Simulation summary

formula  space group  system  functional  remark  result
Fe13Sn3  Pm-3m  -  r2SCAN meta-GGA  -  computed band gap 0.00 eV
Mo3CoNi2Si3  Imm2  (0 1 0) surface plane, 8.1 Å thick  r2SCAN meta-GGA  -  density of states within about 0.2 eV of the Fermi level 0.554 states/eV per atom
zinc diarsenide  P43212  (1 0 0) surface plane, 8.0 Å thick  HSE06 hybrid DFT  -  electron affinity 4.08 eV
KScS2  R-3m  (11-20) surface plane, 5.7 Å thick  HISS  -  electron affinity 2.15 eV
VTaC2  C2/m  (1 0 0) surface plane, 12.9 Å thick  vdW-DF  -  work function 3.79 eV
CsCl2  C2/m  -  DFT (PBEsol)  -  volume 37.6 Å³/atom
TiV3  P4/nmm  (1 0 0) surface plane, 8.9 Å thick  MS-B86bl  doubtful: it includes the strain energy of another functional's geometry  surface energy 2.29 J/m2
BeHgS2  P-4m2  Al substituting for Hg, 1 in 8  DFT-LDA  doubtful: it includes the strain energy of another functional's geometry  substitution energy -0.81 eV
V8MoW3Ni4  I4/mmm  -  r2SCAN meta-GGA  -  density of states within about 0.4 eV of the Fermi level 1.149 states/eV per atom
ZrTi2Sn2S10  C2/m  2D sheet, number of layers: 2  r2SCAN+rVV10  -  computed band gap 0.82 eV
ordered NbW0.5Mo0.5  F-43m  (1 1 0) surface plane, 6.8 Å thick  r2SCAN meta-GGA  -  mean distance to the nearest neighbour 2.731 Å; distance between the film's outermost nuclei 4.642 Å; shortest distance between two atoms 2.693 Å
La4YIn5  P4/mmm  (101) surface, 11.2 Å film  rev-vdW-DF2  -  computed band gap 0.00 eV
MgIr2In  Fm-3m  -  r2SCAN+SOC  -  computed band gap 0.00 eV
HfCu4Zn4  I4/mmm  (1 0 0) surface plane, 8.4 Å thick  r2SCAN meta-GGA  doubtful  density of states within about 0.2 eV of the Fermi level 0.302 states/eV per atom
RhAl3  P42/mnm  Fe_Rh, site fraction 1/8  HSE06 hybrid DFT  -  substitution energy 2.90 eV
Nb4VRu  P4/mmm  Pt_Ru, site fraction 1/4  r2SCAN+SOC  -  substitution energy -0.12 eV